Computed values

We ran r²SCAN on LuIrSi [Pnma] and found that its states at Fermi level with spin-orbit coupling is 0.29 per eV per atom and its cohesive energy with spin-orbit coupling is 6.26 eV/atom.

When ScTiIr2 [P4/mmm] is calculated with r²SCAN, the states at Fermi level with spin-orbit coupling is 0.49 per eV per atom and the cohesive energy with spin-orbit coupling is 6.37 eV/atom.

We ran r²SCAN on Pd$_{8}$Bi$_{2}$P [Immm] and found that its states at Fermi level with spin-orbit coupling is 0.38 per eV per atom.

When NiPtZn [C2/m] is calculated with r²SCAN, the states at Fermi level with spin-orbit coupling is 0.52 per eV per atom and the cohesive energy with spin-orbit coupling is 4.07 eV/atom.

When YAm$_{5}$N$_{6}$ [C2/m] is calculated with r²SCAN, the states at Fermi level with spin-orbit coupling is 1.10 per eV per atom.

We ran r²SCAN on Hf6Ir7Al16 [Fm-3m] and found that its states at Fermi level with spin-orbit coupling is 0.51 per eV per atom and its cohesive energy with spin-orbit coupling is 5.67 eV/atom.

We ran r²SCAN on Sr3PtZn [P21/m] and found that its states at Fermi level with spin-orbit coupling is 0.81 per eV per atom.

We ran r²SCAN on CrNi12Pt3 [P4/mmm] and found that its states at Fermi level with spin-orbit coupling is 1.02 per eV per atom and its cohesive energy with spin-orbit coupling is 4.65 eV/atom.

When VAgAu$_{4}$ [Pmmm] is calculated with r²SCAN, the states at Fermi level with spin-orbit coupling is 0.44 per eV per atom.

When Na$_{2}$PdPb [C2/m] is calculated with r²SCAN, the states at Fermi level with spin-orbit coupling is 0.44 per eV per atom.

We ran r²SCAN on Gd2Re3Si5 [P4/mnc] and found that its states at Fermi level with spin-orbit coupling is 0.37 per eV per atom.

We ran r2SCAN+rVV10 on Bi$_{2}$Te [P$\bar{3}$m1] and found that its states at Fermi level with spin-orbit coupling is 0.06 per eV per atom.

When Bi$_{2}$CoO$_{6}$ [P321] is calculated with r2SCAN+U, the states at Fermi level with spin-orbit coupling is 0.34 per eV per atom.

When Tl2PuTeSe4 [P2/m] is calculated with r2SCAN+rVV10, the states at Fermi level with spin-orbit coupling is 0.36 per eV per atom.

When Hf6Ge2B [P-62m] is calculated with r²SCAN, the states at Fermi level with spin-orbit coupling is 0.42 per eV per atom.

When YAuAl [P$\bar{6}$2m] is calculated with r²SCAN, the states at Fermi level with spin-orbit coupling is 0.50 per eV per atom.

We ran r²SCAN on Sr2Ir3PtGe4 [P-4m2] and found that its states at Fermi level with spin-orbit coupling is 0.49 per eV per atom.

When NiRhIr$_{2}$ [I$\bar{4}$m2] is calculated with r²SCAN, the states at Fermi level with spin-orbit coupling is 1.09 per eV per atom and the cohesive energy with spin-orbit coupling is 5.67 eV/atom.

When Hf$_{2}$TaCo [P4/mmm] is calculated with r²SCAN, the states at Fermi level with spin-orbit coupling is 0.78 per eV per atom and the cohesive energy with spin-orbit coupling is 6.18 eV/atom.

We ran r²SCAN on VW [Pm$\bar{3}$m] and found that its states at Fermi level with spin-orbit coupling is 0.85 per eV per atom and its cohesive energy with spin-orbit coupling is 6.19 eV/atom.

We ran r²SCAN on Ba$_{4}$Pt$_{3}$Au [Pmm2] and found that its states at Fermi level with spin-orbit coupling is 0.33 per eV per atom.

We ran r²SCAN on MgV$_{2}$Pt$_{9}$ [P4/mmm] and found that its states at Fermi level with spin-orbit coupling is 0.71 per eV per atom and its cohesive energy with spin-orbit coupling is 5.34 eV/atom.

When Ca$_{3}$PdSn$_{3}$Ge$_{2}$ [P$\bar{6}$2m] is calculated with r²SCAN, the states at Fermi level with spin-orbit coupling is 0.35 per eV per atom.

When PrAuSb2 [P4/nmm] is calculated with r2SCAN+rVV10, the states at Fermi level with spin-orbit coupling is 0.28 per eV per atom.